Computed values

At the RPBE level, nitrogen diffusion along the Σ5 (310)[001] symmetric tilt grain boundary in fcc rhodium (remark: the same calculation in r2SCAN missed its lab check) shows an energy barrier for interstitial nitrogen migration parallel to [001] of 0.55 eV and an energy barrier for interstitial nitrogen migration parallel to [1-30] of 0.87 eV.

At the PBEsol level, N diffusion along a Σ9 symmetric tilt grain boundary in bcc W with (114) boundary plane and [1-10] tilt axis (remark: the same calculation in r2SCAN missed its lab check) shows an energy barrier for interstitial nitrogen migration parallel to [1-10] of 1.01 eV and an energy barrier for interstitial nitrogen migration parallel to [22-1] of 2.99 eV.

At the RPBE level, N diffusion along the Σ11 (332)[1-10] symmetric tilt grain boundary in bcc Ta (remark: the same calculation in r2SCAN missed its lab check) shows an energy barrier for interstitial nitrogen migration parallel to [1-10] of 2.07 eV and an energy barrier for interstitial nitrogen migration parallel to [11-3] of 1.92 eV.